Simulation summary

Au₂CdZn (P4/mmm), initial space group P4/mmm | HSE06 (remark: doubtful: it includes the strain energy of another functional's geometry) | formation energy -0.2 eV per atom
UPdSb₂ (P4/nmm) | PBEsol | formation energy -0.4 eV per atom
Cd₃Zn₈ (C2/m) | PET-OMat-S (machine-learned potential) | formation energy 0.1 eV per atom
La₄Zn₄InSn₃ (Pm) | HSE06 | formation energy -0.6 eV per atom
Mg₂Zn₂S₃Se (R-3m) | PBEsol | formation energy -1.0 eV per atom
CaAuAg₃ (I4mm) | WC (remark: doubtful: it includes the strain energy of another functional's geometry) | formation energy -0.2 eV per atom
HfZrTiSe₆ (Cm) | r2SCAN+D3(BJ) | formation energy -1.5 eV per atom
Hf₃TiS₂Se₆ (C2/m) | BEEF-vdW (remark: doubtful: it includes the strain energy of another functional's geometry) | formation energy -1.3 eV per atom
trizinc diantimonide (R-3c) | HSE06 (remark: doubtful: it includes the strain energy of another functional's geometry) | formation energy 0.0 eV per atom [experimental value: Zn3Sb2 (phase not stated): formation enthalpy -30.5 kJ/mol (298 K)]
In2Al6As7Bi (P3m1) | PBEsol | formation energy -0.3 eV per atom
Mg2SSe (I41/amd) | PBEsol | formation energy -1.4 eV per atom
Pb₃ZnS₂Se₂ (P3m1) | vdW-DF (remark: doubtful: it relaxed to a cell whose proportions differ from the given one's by over 8%) | formation energy -0.6 eV per atom